Calculated properties

| formula | symmetry | case | functional | remark | result |
|---|---|---|---|---|---|
| β-Si3N4(0001) surface terminated with 6.0 NH2 and 6.0 NH per nm² | - | band of the rock of NH2 bonded to Si (5 modes per cell) at the reacting site before the step N-H* + Hf(NEtMe)4 → N-Hf(NEtMe)3* + HNEtMe, simulation cell of 1.5 nm² | rev-vdW-DF2 | such values missed their lab check in r2SCAN+rVV10 | harmonic wavenumber (intensity-weighted mean) 855 cm-1 |
| magnesium oxide | - | (H(i) + H(i)) complex, charge 0, C3v symmetry, local vibrational mode: the 2nd highest of 4, a hindered rotation of H2, far from harmonic, 2-fold degenerate | r2SCAN | the structure may be metastable in r2SCAN; the structure changed as it relaxed | harmonic wavenumber 1614 cm-1; harmonic wavenumber (78-site cell, one k-point) 1620 cm-1; harmonic wavenumber (D in place of H at both of the defect's H) 1145 cm-1 |
| clean Si(001)-(2×1) surface | - | band of the antisymmetric deformation of CH3 bonded to Si (2 modes per cell) at the reacting site after the step SiH3CH3(g) → SiH2CH3* + H* (at the two atoms of one dimer (bare Si and bare Si)), simulation cell of 2.4 nm² | r²SCAN+rVV10 | the product may have lower forms | harmonic wavenumber (intensity-weighted mean) 1438 cm-1; harmonic wavenumber with D in place of H 1038 cm-1 |
| α-cristobalite SiO2(101) slab bearing 4.9 single silanols (≡Si-OH) per square nanometer of surface | - | band of the O-H stretch of OH bonded to Si (3 modes per cell) at the reacting site before the step O-H* + HfBr4 → O-HfBr3* + HBr, simulation cell of 1.6 nm² | r²SCAN+rVV10 | such values missed their lab check in r2SCAN+rVV10 | harmonic wavenumber (intensity-weighted mean) 3772 cm-1; anharmonic wavenumber (Morse estimate) 3582 cm-1; harmonic wavenumber with D in place of H 2747 cm-1 |
| 4H-silicon carbide | - | (H(i) + Cl(C)) complex, 4H polytype, charge +2, Cs symmetry, local vibrational mode: the 2nd highest of 3, a bend or wag of H across its bond to Si | HSE06 at r²SCAN's lattice | the structure may be metastable in r2SCAN | harmonic wavenumber 1415 cm-1 |
| zinc-blende GaP | F-43m | Zn on Ga's site next to interstitial H, charge 0, C3v symmetry, local vibrational mode: the highest of 4, mainly a stretch of P-H | r2SCAN | - | harmonic wavenumber 2446 cm-1; harmonic wavenumber (64-site cell, one k-point) 2459 cm-1; harmonic wavenumber (D in place of the defect's H) 1753 cm-1 |
| molybdenite (molybdenum disulfide) | P6_3/mmc | (V(S) + N(S)) complex, 2H polytype, at the measured lattice, charge +1, C3v symmetry, local vibrational mode: the highest of 2, 2-fold degenerate | r2SCAN | the structure may be metastable in r2SCAN | harmonic wavenumber 705 cm-1; harmonic wavenumber (from the fewer displacements used to compare functionals) 707 cm-1; harmonic wavenumber (¹⁵N in place of ¹⁴N at the defect's N) 683 cm-1 |
| hydroxyl-covered (0001) face of alpha-Al2O3 with 15.3 bridged OH groups/nm² | - | band of the twist of SiH2 bonded to Cl and O (mixed with the bend of OH bonded to two Al; one mode per cell) at the reacting site after the step O-H* + SiH2Cl2 → O-SiH2Cl* + HCl, simulation cell of 1.4 nm² | PBEsol | such values missed their lab check in r2SCAN+rVV10; the product may have lower forms | harmonic wavenumber 789 cm-1 |
| OH/H-terminated Ge(100)-(2×1) (one of each per dimer, all OH on the same side of the dimer row) | - | band of the Ge-O stretch of OH bonded to Ge and Hf (one mode per cell) at the reacting site after the step O-H* + HfCl4 → O-HfCl3* + HCl, simulation cell of 1.3 nm² | rev-vdW-DF2 | the product may have lower forms | harmonic wavenumber 477 cm-1 |
| monoclinic hafnium oxide | P2_1/c | (F(i) + Si(Hf)) complex, charge -1, C1 symmetry, local vibrational mode: the highest of 4, shared by the defect's Si and F | RPBE at r²SCAN's lattice | its lab check passed, but had no case like this | harmonic wavenumber 1063 cm-1 |
| gaseous PFBr⁺ | - | singlet, cation of: bromofluorophosphorus | ωB97X-D3(BJ) | - | harmonic wavenumber (mode 1 of 3 in ascending order) 282 cm-1; harmonic wavenumber (mode 2 of 3 in ascending order) 555 cm-1; harmonic wavenumber (mode 3 of 3 in ascending order) 991 cm-1 |
| bixbyite indium oxide | Ia-3 | (O(i) + Hf(In)) complex, charge +1, C1 symmetry, local vibrational mode: the highest of 2, mainly a stretch of O-O | RPBE at r²SCAN's lattice | its lab check passed, but had no case like this | harmonic wavenumber 881 cm-1 |
| bare (0001)-oriented Ru | - | band of the in-plane vibration of H bonded to three Ru (the lower in wavenumber of 2 such; one mode per cell) at the reacting site after the step H2O → OH* + H* (H2O dissociates at a bond to H), simulation cell of 1.0 nm² | rev-vdW-DF2 | such values missed their lab check in r2SCAN+rVV10; the product may have lower forms | harmonic wavenumber 744 cm-1 |
| tetragonal rutile tin dioxide | - | C(O) center, charge +2, C1 symmetry, local vibrational mode: the 2nd highest of 3, mainly a stretch of O-C | RPBE at r²SCAN's lattice | its lab check passed, but had no case like this | harmonic wavenumber 1235 cm-1 |
| gaseous PdF2⁻ | - | doublet, anion of: palladium difluoride | ωB97X-D3(BJ) | - | harmonic wavenumber (mode 1 of 4 in ascending order) 156 cm-1; harmonic wavenumber (mode 2 of 4 in ascending order) 157 cm-1; harmonic wavenumber (mode 3 of 4 in ascending order) 420 cm-1; harmonic wavenumber (mode 4 of 4 in ascending order) 463 cm-1 |
| gaseous AsO2I⁻ | - | doublet, anion of: iododioxoarsenic | ωB97X-D3(BJ) | - | harmonic wavenumber (mode 1 of 6 in ascending order) 133 cm-1; harmonic wavenumber (mode 2 of 6 in ascending order) 141 cm-1; harmonic wavenumber (mode 3 of 6 in ascending order) 237 cm-1; harmonic wavenumber (mode 4 of 6 in ascending order) 323 cm-1; harmonic wavenumber (mode 5 of 6 in ascending order) 901 cm-1; harmonic wavenumber (mode 6 of 6 in ascending order) 928 cm-1 |
| monoclinic zirconia | P2_1/c | (H(i) + Si(Zr)) complex, charge +1, C1 symmetry, local vibrational mode: the 2nd highest of 6, a bend or wag of H across its bond to O | RPBE at r²SCAN's lattice | - | harmonic wavenumber 1066 cm-1 |
| gaseous Zn(NH2)⁻ | - | singlet, anion of: amidozinc | ωB97X-D3(BJ) | - | harmonic wavenumber (mode 1 of 6 in ascending order) 322 cm-1; harmonic wavenumber (mode 2 of 6 in ascending order) 404 cm-1; harmonic wavenumber (mode 3 of 6 in ascending order) 490 cm-1; harmonic wavenumber (mode 4 of 6 in ascending order) 1530 cm-1; harmonic wavenumber (mode 5 of 6 in ascending order) 3447 cm-1; harmonic wavenumber (mode 6 of 6 in ascending order) 3546 cm-1 |
| Si2N2O | Cmc21 | vacancy of N next to interstitial H, charge -2, C1 symmetry, local vibrational mode: the only one, mainly a stretch of Si-H | RPBE at r²SCAN's lattice | - | harmonic wavenumber 1801 cm-1 |
| gaseous NbO2F⁺ | - | doublet, cation of: fluorodioxoniobium | ωB97X-D3(BJ) | - | harmonic wavenumber (mode 1 of 6 in ascending order) 178 cm-1; harmonic wavenumber (mode 2 of 6 in ascending order) 215 cm-1; harmonic wavenumber (mode 3 of 6 in ascending order) 250 cm-1; harmonic wavenumber (mode 4 of 6 in ascending order) 659 cm-1; harmonic wavenumber (mode 5 of 6 in ascending order) 775 cm-1; harmonic wavenumber (mode 6 of 6 in ascending order) 1076 cm-1 |
| β-Ga2O3 | C2/m | C on O's site next to C on O's site, charge -1, at a 3-fold site of O, Ci but nearly C2h symmetry, local vibrational mode: the only one, mainly a stretch of C-C | PBEsol at r²SCAN's lattice | its lab check passed, but had no case like this | harmonic wavenumber 1123 cm-1 |
| gaseous POI⁺ | - | doublet, cation of: iodooxophosphorus | ωB97X-D3(BJ) | - | harmonic wavenumber (mode 1 of 3 in ascending order) 131 cm-1; harmonic wavenumber (mode 2 of 3 in ascending order) 269 cm-1; harmonic wavenumber (mode 3 of 3 in ascending order) 1418 cm-1 |
| wurtzite AlN | P63mc | Zn on Al's site next to interstitial H, charge 0, C3v symmetry, local vibrational mode: the only one, mainly a stretch of N-H | PBEsol at r²SCAN's lattice | - | harmonic wavenumber 3371 cm-1 |
| rhombohedral LaAlO3 | R-3c | vacancy of O next to interstitial H, charge +1, C2 symmetry, local vibrational mode: the highest of 3 | HSE06 at r²SCAN's lattice | the H fills the vacancy; rough, as the stretch pulls hard on its neighbours | harmonic wavenumber (80-site cell, one k-point) 1149 cm-1 |